Computed values

| formula | case | functional | remark | result |
|---|---|---|---|---|
| amorphous InGaZnO₄ with an O vacancy, quenched at a rate of 3 K/ps | sample average | DD-PBE0 + transition-state theory with r²SCAN prefactors | a learned potential made the glass; not checked against measurements | diffusion activation energy of the defect (charge state +2, 100–400 °C) 1.62 eV |
| V_O in amorphous In-Ga-Zn-O (In:Ga:Zn = 3:1:1 at. ratio) | N = 168 atoms, sample 5 | DD-PBE0 + transition-state theory with r²SCAN prefactors | a learned potential made the glass; not checked against measurements; corrected for the glass's own relaxation | diffusion activation energy of the defect (charge state +2, 100–400 °C) 0.85 eV; log10 D_0 (cm²/s), q = +2, 100–400 °C -2.5 |